Relaxed structures from a DFT study of atomic H adsorbed on Al-terminated Al3Ti(110) precovered with 8.6 CH3 per nm²

They can include metastable forms and reference structures, such as a clean host or a free molecule. Learned potentials proposed many of the starting structures, and made any amorphous part.

A slab (Al66C12H37Ti18), relaxed in rev-vdW-DF2 with the first 48 atoms held:
133
Lattice="10.842 0 0 -2.7105 12.9145 0 0 0 25" pbc="T T F"
Al 1.355 2.152 6
Al 4.066 2.152 6
Al 6.776 2.152 6
Al 9.487 2.152 6
Al -1.355 6.457 6
Al 1.355 6.457 6
Al 4.066 6.457 6
Al 6.776 6.457 6
Al -1.355 10.762 6
Al 1.355 10.762 6
Al 4.066 10.762 6
Al 6.776 10.762 6
Al 0 0 7.355
Ti 2.711 0 7.355
Al 5.421 0 7.355
Ti 8.132 0 7.355
Ti 0 4.305 7.355
Al 2.71 4.305 7.355
Ti 5.421 4.305 7.355
Al 8.132 4.305 7.355
Al 0 8.61 7.355
Ti 2.711 8.61 7.355
Al 5.421 8.61 7.355
Ti 8.131 8.61 7.355
Al 1.355 2.152 8.71
Al 4.066 2.152 8.71
Al 6.776 2.152 8.71
Al 9.487 2.152 8.71
Al -1.355 6.457 8.71
Al 1.355 6.457 8.71
Al 4.066 6.457 8.71
Al 6.776 6.457 8.71
Al -1.355 10.762 8.71
Al 1.355 10.762 8.71
Al 4.066 10.762 8.71
Al 6.776 10.762 8.71
Ti 0 0 10.066
Al 2.711 0 10.066
Ti 5.421 0 10.066
Al 8.132 0 10.066
Al 0 4.305 10.066
Ti 2.71 4.305 10.066
Al 5.421 4.305 10.066
Ti 8.132 4.305 10.066
Ti 0 8.61 10.066
Al 2.711 8.61 10.066
Ti 5.421 8.61 10.066
Al 8.131 8.61 10.066
Al 6.762 2.102 11.449
Al 1.366 2.185 11.425
Al 4.08 2.163 11.352
Al 9.472 2.163 11.417
Al 4.057 6.443 11.444
Al 1.318 6.478 11.425
Al 9.449 6.483 11.358
Al -1.372 10.77 11.434
Al 1.38 10.778 11.42
Al 6.77 10.772 11.361
Al 6.774 6.415 11.461
Al 4.093 10.724 11.478
Ti 2.74 0.019 12.693
Ti -0.049 4.337 12.697
Ti 2.665 8.621 12.703
Al 0.066 0.107 12.821
Ti 5.336 4.215 12.803
Al 2.62 4.395 12.848
Ti 8.136 8.57 12.831
Ti 5.492 12.852 12.801
Al 8.052 4.23 12.889
Al 5.432 8.527 12.884
Al -0.009 8.696 12.851
Al 2.774 12.799 12.912
Al 6.81 10.684 13.948
Al 4.061 1.994 13.96
Al 9.448 6.35 13.964
Al 6.819 1.959 14.226
Al 9.521 2.299 14.161
Al 6.674 6.231 14.233
Al 3.969 6.663 14.229
Al 1.313 10.757 14.193
Al -1.366 10.857 14.213
Al 1.387 2.022 14.252
Al 1.289 6.347 14.25
Al 4.077 10.435 14.32
H 2.597 9.333 14.389
H 8.451 0.094 14.976
H 4.986 4.375 14.976
H 8.396 8.637 15.071
C 4.264 3.552 15.238
C 6.491 12.212 15.24
C 9.164 7.846 15.295
H 3.315 4.034 15.499
H 7.422 12.727 15.502
H -0.745 8.361 15.554
C 9.426 2.772 16.123
H 4.693 3.109 16.149
C 1.503 11.373 16.097
C 6.502 1.591 16.19
C 7.038 5.79 16.173
C 0.972 6.2 16.242
C 4.105 6.866 16.229
H 8.776 7.361 16.2
C -1.62 10.912 16.225
H 6.074 11.764 16.15
C 1.635 1.949 16.253
H 8.494 3.309 16.334
H 8.034 5.343 16.312
C 4.379 10.219 16.292
H 2.449 11.895 16.276
H 0.689 12.087 16.288
H 5.53 1.105 16.367
H -0.578 3.439 16.364
H 2.6 1.483 16.509
H 6.298 5.049 16.511
H -0.005 5.745 16.466
H 4.992 7.45 16.5
H 5.34 9.724 16.505
H 8.246 10.506 16.532
H 7.281 0.907 16.56
H 3.223 7.421 16.57
H -1.551 11.949 16.589
H 0.84 1.343 16.711
H 1.601 2.946 16.718
H 1.746 5.559 16.693
H 1.014 7.18 16.744
H 3.582 9.566 16.672
H -0.844 10.328 16.736
H 9.475 1.895 16.786
H 6.547 2.5 16.809
H 4.143 5.909 16.767
H 6.958 6.66 16.841
H 1.422 10.55 16.825
H 4.341 11.157 16.863

A slab (Al66C12H37Ti18), relaxed in rev-vdW-DF2 with the first 48 atoms held:
133
Lattice="10.842 0 0 -2.7105 12.9145 0 0 0 25" pbc="T T F"
Al 1.355 2.152 6
Al 4.066 2.152 6
Al 6.776 2.152 6
Al 9.487 2.152 6
Al -1.355 6.457 6
Al 1.355 6.457 6
Al 4.066 6.457 6
Al 6.776 6.457 6
Al -1.355 10.762 6
Al 1.355 10.762 6
Al 4.066 10.762 6
Al 6.776 10.762 6
Al 0 0 7.355
Ti 2.711 0 7.355
Al 5.421 0 7.355
Ti 8.132 0 7.355
Ti 0 4.305 7.355
Al 2.71 4.305 7.355
Ti 5.421 4.305 7.355
Al 8.132 4.305 7.355
Al 0 8.61 7.355
Ti 2.711 8.61 7.355
Al 5.421 8.61 7.355
Ti 8.131 8.61 7.355
Al 1.355 2.152 8.71
Al 4.066 2.152 8.71
Al 6.776 2.152 8.71
Al 9.487 2.152 8.71
Al -1.355 6.457 8.71
Al 1.355 6.457 8.71
Al 4.066 6.457 8.71
Al 6.776 6.457 8.71
Al -1.355 10.762 8.71
Al 1.355 10.762 8.71
Al 4.066 10.762 8.71
Al 6.776 10.762 8.71
Ti 0 0 10.066
Al 2.711 0 10.066
Ti 5.421 0 10.066
Al 8.132 0 10.066
Al 0 4.305 10.066
Ti 2.71 4.305 10.066
Al 5.421 4.305 10.066
Ti 8.132 4.305 10.066
Ti 0 8.61 10.066
Al 2.711 8.61 10.066
Ti 5.421 8.61 10.066
Al 8.131 8.61 10.066
Al -1.338 6.407 11.337
Al 1.334 2.17 11.417
Al 4.076 2.198 11.358
Al 9.434 2.172 11.423
Al 6.774 6.45 11.405
Al 4.035 6.468 11.435
Al -1.377 10.733 11.355
Al 4.114 10.747 11.444
Al 1.38 10.777 11.417
Al 6.751 2.172 11.566
Al 1.336 6.449 11.578
Al 6.799 10.733 11.605
Ti 2.708 0.026 12.748
Ti -0.072 4.257 12.742
Ti 2.722 8.68 12.748
Ti 5.421 12.912 12.741
Al 0.028 0.175 12.841
Al 2.663 4.246 12.837
Ti 5.345 4.346 12.769
Al 8.08 4.396 12.803
Ti 8.207 8.549 12.756
Al 0.016 8.719 12.808
Al 2.697 12.786 12.828
Al 5.456 8.446 12.863
Al 4.162 2.051 13.942
Al -1.208 6.513 13.894
Al -1.506 10.869 13.93
Al 1.413 2.174 14.245
Al 9.222 2.224 14.176
Al 6.838 6.44 14.221
Al 3.885 6.493 14.183
Al 4.389 10.663 14.191
Al 1.28 10.855 14.21
H 2.657 9.4 14.436
H 0.057 4.249 14.803
H 5.431 4.376 14.806
H 8.038 8.615 14.835
Al 6.89 0.636 14.919
Al 1.564 7.898 14.898
Al 6.7 12.301 14.913
C 5.278 3.285 15.085
C -0.07 5.345 15.068
C 8.348 9.647 15.181
H 6.271 2.969 15.431
H 0.944 5.649 15.36
H 7.442 10.029 15.669
H 4.636 3.381 15.979
H -0.669 5.28 15.993
H -1.766 9.424 15.98
C 8.96 2.795 16.11
H 8.348 3.713 16.117
C 4.591 10.115 16.13
C 3.709 6.13 16.176
C 7.068 6.424 16.229
C 1.081 11.156 16.186
C 1.617 2.281 16.252
H 5.504 9.508 16.255
H 0.835 12.225 16.299
H 2.835 5.499 16.407
H 3.746 9.463 16.401
H 4.595 5.582 16.524
H 8.107 6.647 16.526
H 2.617 1.946 16.571
H 9.933 3.045 16.557
H 1.478 3.313 16.615
H 0.235 10.588 16.602
H 6.801 5.452 16.672
H 6.428 7.192 16.693
C 6.369 0.657 16.833
H 0.886 1.639 16.765
H 8.479 2.07 16.778
H 3.639 7.045 16.782
C 0.969 7.926 16.784
H 1.969 10.931 16.795
H -2.42 12.215 16.845
C 7.327 12.317 16.794
H -0.088 8.226 16.87
H 4.63 10.933 16.863
H 5.431 0.113 17.001
H 6.245 1.677 17.223
H 1.074 6.937 17.25
H 9.765 0.347 17.289
H 7.15 0.167 17.437
H 1.566 8.638 17.373
H 6.886 11.493 17.375

A slab (Al66C12H37Ti18), relaxed in rev-vdW-DF2 with the first 48 atoms held:
133
Lattice="10.842 0 0 -2.7105 12.9145 0 0 0 25" pbc="T T F"
Al 1.355 2.152 6
Al 4.066 2.152 6
Al 6.776 2.152 6
Al 9.487 2.152 6
Al -1.355 6.457 6
Al 1.355 6.457 6
Al 4.066 6.457 6
Al 6.776 6.457 6
Al -1.355 10.762 6
Al 1.355 10.762 6
Al 4.066 10.762 6
Al 6.776 10.762 6
Al 0 0 7.355
Ti 2.711 0 7.355
Al 5.421 0 7.355
Ti 8.132 0 7.355
Ti 0 4.305 7.355
Al 2.71 4.305 7.355
Ti 5.421 4.305 7.355
Al 8.132 4.305 7.355
Al 0 8.61 7.355
Ti 2.711 8.61 7.355
Al 5.421 8.61 7.355
Ti 8.131 8.61 7.355
Al 1.355 2.152 8.71
Al 4.066 2.152 8.71
Al 6.776 2.152 8.71
Al 9.487 2.152 8.71
Al -1.355 6.457 8.71
Al 1.355 6.457 8.71
Al 4.066 6.457 8.71
Al 6.776 6.457 8.71
Al -1.355 10.762 8.71
Al 1.355 10.762 8.71
Al 4.066 10.762 8.71
Al 6.776 10.762 8.71
Ti 0 0 10.066
Al 2.711 0 10.066
Ti 5.421 0 10.066
Al 8.132 0 10.066
Al 0 4.305 10.066
Ti 2.71 4.305 10.066
Al 5.421 4.305 10.066
Ti 8.132 4.305 10.066
Ti 0 8.61 10.066
Al 2.711 8.61 10.066
Ti 5.421 8.61 10.066
Al 8.131 8.61 10.066
Al -1.338 6.407 11.337
Al 1.334 2.169 11.417
Al 4.076 2.199 11.358
Al 9.434 2.172 11.423
Al 6.775 6.449 11.405
Al 4.036 6.468 11.436
Al -1.377 10.734 11.355
Al 4.114 10.747 11.444
Al 1.38 10.777 11.417
Al 6.752 2.172 11.565
Al 1.337 6.449 11.577
Al 6.799 10.733 11.601
Ti 2.709 0.025 12.747
Ti -0.071 4.256 12.742
Ti 2.723 8.68 12.748
Ti 5.421 12.911 12.741
Al 0.028 0.172 12.839
Al 2.664 4.246 12.837
Ti 5.346 4.346 12.77
Al 8.081 4.395 12.802
Ti 8.208 8.55 12.758
Al 0.017 8.719 12.809
Al 2.698 12.786 12.829
Al 5.457 8.445 12.863
Al 4.164 2.052 13.941
Al -1.205 6.511 13.894
Al -1.501 10.87 13.93
Al 1.415 2.172 14.244
Al 9.224 2.224 14.176
Al 6.84 6.439 14.221
Al 3.886 6.494 14.184
Al 4.39 10.663 14.191
Al 1.281 10.856 14.212
H 2.66 9.401 14.435
H 0.06 4.247 14.802
H 5.431 4.377 14.806
H 8.055 8.61 14.839
Al 6.891 0.638 14.919
Al 1.564 7.898 14.897
Al 6.7 12.302 14.912
C 5.276 3.287 15.086
C -0.066 5.343 15.067
C 8.345 9.651 15.178
H 6.267 2.97 15.435
H 0.949 5.646 15.357
H 7.43 10.024 15.654
H 4.63 3.385 15.978
H -0.664 5.28 15.992
H -1.773 9.444 15.985
C 8.965 2.796 16.111
H 8.343 3.706 16.12
C 4.592 10.114 16.13
C 3.71 6.132 16.177
C 7.072 6.427 16.229
C 1.092 11.156 16.189
C 1.619 2.274 16.251
H 5.506 9.508 16.254
H 0.84 12.224 16.302
H 2.838 5.498 16.407
H 3.748 9.462 16.402
H 4.598 5.589 16.527
H 8.111 6.649 16.524
H 2.614 1.922 16.57
H 9.936 3.057 16.555
H 1.498 3.308 16.614
H 0.251 10.584 16.608
H 6.803 5.457 16.674
H 6.433 7.197 16.692
C 6.368 0.661 16.832
H 0.878 1.644 16.764
H 8.495 2.065 16.78
H 3.636 7.048 16.782
C 0.963 7.925 16.782
H 1.983 10.938 16.794
H -2.42 12.225 16.845
C 7.325 12.311 16.794
H -0.093 8.226 16.866
H 4.631 10.933 16.862
H 5.417 0.139 16.997
H 6.268 1.682 17.226
H 1.066 6.934 17.247
H 9.749 0.331 17.298
H 7.137 0.151 17.435
H 1.56 8.635 17.374
H 6.897 11.475 17.367

A slab (Al66C12H37Ti18), relaxed in rev-vdW-DF2 with the first 48 atoms held:
133
Lattice="10.842 0 0 -2.7105 12.9145 0 0 0 25" pbc="T T F"
Al 1.355 2.152 6
Al 4.066 2.152 6
Al 6.776 2.152 6
Al 9.487 2.152 6
Al -1.355 6.457 6
Al 1.355 6.457 6
Al 4.066 6.457 6
Al 6.776 6.457 6
Al -1.355 10.762 6
Al 1.355 10.762 6
Al 4.066 10.762 6
Al 6.776 10.762 6
Al 0 0 7.355
Ti 2.711 0 7.355
Al 5.421 0 7.355
Ti 8.132 0 7.355
Ti 0 4.305 7.355
Al 2.71 4.305 7.355
Ti 5.421 4.305 7.355
Al 8.132 4.305 7.355
Al 0 8.61 7.355
Ti 2.711 8.61 7.355
Al 5.421 8.61 7.355
Ti 8.131 8.61 7.355
Al 1.355 2.152 8.71
Al 4.066 2.152 8.71
Al 6.776 2.152 8.71
Al 9.487 2.152 8.71
Al -1.355 6.457 8.71
Al 1.355 6.457 8.71
Al 4.066 6.457 8.71
Al 6.776 6.457 8.71
Al -1.355 10.762 8.71
Al 1.355 10.762 8.71
Al 4.066 10.762 8.71
Al 6.776 10.762 8.71
Ti 0 0 10.066
Al 2.711 0 10.066
Ti 5.421 0 10.066
Al 8.132 0 10.066
Al 0 4.305 10.066
Ti 2.71 4.305 10.066
Al 5.421 4.305 10.066
Ti 8.132 4.305 10.066
Ti 0 8.61 10.066
Al 2.711 8.61 10.066
Ti 5.421 8.61 10.066
Al 8.131 8.61 10.066
Al -1.338 6.407 11.337
Al 1.335 2.17 11.417
Al 4.076 2.198 11.358
Al 9.434 2.172 11.424
Al 6.775 6.449 11.405
Al 4.036 6.468 11.435
Al -1.376 10.734 11.354
Al 4.114 10.747 11.444
Al 1.38 10.777 11.417
Al 6.751 2.172 11.565
Al 1.337 6.449 11.578
Al 6.8 10.733 11.605
Ti 2.709 0.026 12.747
Ti -0.071 4.256 12.742
Ti 2.723 8.681 12.747
Ti 5.422 12.912 12.742
Al 0.028 0.175 12.842
Al 2.664 4.246 12.837
Ti 5.346 4.346 12.769
Al 8.082 4.395 12.803
Ti 8.208 8.549 12.757
Al 0.018 8.719 12.808
Al 2.698 12.787 12.828
Al 5.458 8.447 12.863
Al 4.164 2.053 13.941
Al -1.205 6.513 13.893
Al -1.506 10.869 13.928
Al 1.416 2.173 14.245
Al 9.227 2.223 14.177
Al 6.84 6.44 14.221
Al 3.886 6.494 14.183
Al 4.39 10.664 14.191
Al 1.281 10.856 14.21
H 2.658 9.402 14.435
H 0.06 4.249 14.803
H 5.429 4.379 14.805
H 8.062 8.604 14.836
Al 6.891 0.639 14.919
Al 1.566 7.899 14.898
Al 6.7 12.299 14.914
C 5.279 3.287 15.083
C -0.07 5.345 15.069
C 8.345 9.646 15.177
H 6.273 2.973 15.427
H 0.944 5.65 15.364
H 7.427 10.016 15.65
H 4.638 3.381 15.978
H -0.67 5.278 15.993
H -1.775 9.442 15.987
C 8.972 2.786 16.115
H 8.341 3.691 16.13
C 4.59 10.112 16.13
C 3.71 6.132 16.176
C 7.073 6.423 16.229
H 5.492 9.488 16.25
C 1.084 11.163 16.185
C 1.62 2.277 16.253
H 0.819 12.228 16.293
H 2.837 5.5 16.408
H 3.735 9.475 16.405
H 4.597 5.587 16.525
H 8.112 6.643 16.525
H 2.621 1.943 16.57
H 9.944 3.054 16.553
H 1.479 3.307 16.618
H 0.25 10.582 16.608
H 6.804 5.45 16.671
H 6.434 7.191 16.695
C 6.355 0.672 16.828
H 0.89 1.632 16.764
H 8.513 2.048 16.784
H 3.639 7.049 16.781
C 0.968 7.928 16.784
H 1.979 10.959 16.791
H -2.418 12.226 16.845
C 7.326 12.304 16.796
H -0.089 8.224 16.868
H 4.648 10.928 16.863
H 5.373 0.204 16.98
H 6.308 1.694 17.229
H 9.744 0.319 17.306
H 1.077 6.94 17.251
H 7.086 0.115 17.435
H 1.562 8.644 17.372
H 6.905 11.461 17.364

A slab (Al66C12H36Ti18), relaxed in rev-vdW-DF2 with the first 48 atoms held:
132
Lattice="10.842 0 0 -2.7105 12.9145 0 0 0 25" pbc="T T F"
Al 1.355 2.152 6
Al 4.066 2.152 6
Al 6.776 2.152 6
Al 9.487 2.152 6
Al -1.355 6.457 6
Al 1.355 6.457 6
Al 4.066 6.457 6
Al 6.776 6.457 6
Al -1.355 10.762 6
Al 1.355 10.762 6
Al 4.066 10.762 6
Al 6.776 10.762 6
Al 0 0 7.355
Ti 2.711 0 7.355
Al 5.421 0 7.355
Ti 8.132 0 7.355
Ti 0 4.305 7.355
Al 2.71 4.305 7.355
Ti 5.421 4.305 7.355
Al 8.132 4.305 7.355
Al 0 8.61 7.355
Ti 2.711 8.61 7.355
Al 5.421 8.61 7.355
Ti 8.131 8.61 7.355
Al 1.355 2.152 8.71
Al 4.066 2.152 8.71
Al 6.776 2.152 8.71
Al 9.487 2.152 8.71
Al -1.355 6.457 8.71
Al 1.355 6.457 8.71
Al 4.066 6.457 8.71
Al 6.776 6.457 8.71
Al -1.355 10.762 8.71
Al 1.355 10.762 8.71
Al 4.066 10.762 8.71
Al 6.776 10.762 8.71
Ti 0 0 10.066
Al 2.711 0 10.066
Ti 5.421 0 10.066
Al 8.132 0 10.066
Al 0 4.305 10.066
Ti 2.71 4.305 10.066
Al 5.421 4.305 10.066
Ti 8.132 4.305 10.066
Ti 0 8.61 10.066
Al 2.711 8.61 10.066
Ti 5.421 8.61 10.066
Al 8.131 8.61 10.066
Al -1.342 6.402 11.338
Al 1.331 2.166 11.42
Al 4.075 2.198 11.357
Al 9.435 2.167 11.428
Al 4.036 6.473 11.444
Al 6.772 6.452 11.408
Al -1.374 10.731 11.355
Al 4.122 10.746 11.444
Al 1.371 10.782 11.408
Al 6.753 2.171 11.57
Al 1.336 6.461 11.601
Al 6.809 10.741 11.591
Ti 2.711 0.025 12.749
Ti -0.072 4.259 12.749
Ti 2.73 8.678 12.689
Ti 5.418 12.902 12.735
Al 2.662 4.244 12.835
Ti 5.345 4.348 12.771
Al 8.079 4.391 12.798
Ti 8.218 8.55 12.755
Al 0.036 8.723 12.83
Al 2.693 12.786 12.832
Al 0.024 0.164 12.857
Al 5.454 8.492 12.864
Al 4.167 2.056 13.938
Al -1.203 6.52 13.896
Al -1.482 10.862 13.933
Al 1.416 2.169 14.248
Al 9.219 2.198 14.179
Al 6.83 6.452 14.21
Al 3.853 6.554 14.192
Al 4.223 10.608 14.244
Al 1.337 10.839 14.229
H 0.121 4.284 14.824
H 5.421 4.392 14.807
H 8.082 8.593 14.827
Al 6.887 0.616 14.918
Al 6.655 12.221 14.9
Al 1.729 8.157 14.987
C 5.281 3.297 15.076
C -0.089 5.364 15.087
C 8.323 9.649 15.161
H 6.278 2.984 15.412
H 0.89 5.764 15.374
H 7.379 9.994 15.602
H 4.641 3.378 15.973
H -0.698 5.263 16
H -1.822 9.47 15.999
C 8.963 2.775 16.109
H 8.335 3.682 16.122
C 3.703 6.118 16.171
C 7.062 6.431 16.217
C 4.503 10.109 16.194
C 0.957 11.225 16.188
H 0.704 12.297 16.249
C 1.61 2.264 16.256
H 5.385 9.451 16.284
H 2.819 5.491 16.373
H 9.934 3.041 16.548
H 4.582 5.552 16.504
H 8.099 6.658 16.514
H 3.638 9.515 16.532
H 2.616 1.947 16.576
H 1.448 3.289 16.628
H 0.096 10.664 16.58
H 6.799 5.456 16.657
H 6.418 7.194 16.685
C 6.333 0.664 16.822
H 0.89 1.601 16.757
H 8.499 2.04 16.779
H 3.639 7.012 16.811
C 0.996 8.004 16.822
H -0.084 8.228 16.835
H 1.815 11.027 16.848
H -2.457 12.202 16.828
C 7.286 12.261 16.782
H 4.623 10.937 16.906
H 5.365 0.167 16.971
H 6.25 1.69 17.207
H 1.137 7 17.244
H 9.691 0.279 17.28
H 7.077 0.139 17.442
H 6.882 11.42 17.365
H 1.487 8.723 17.496
